Simulation summary

formula & symmetry & case & method & γ$_{surf}$ [J m⁻²] \\
\hline
(001)-oriented orthorhombic Mg$_{3}$IrCu surface & Cmcm, orthorhombic & 8.9-Å-thick slab & r2SCAN meta-GGA & 1.2 \\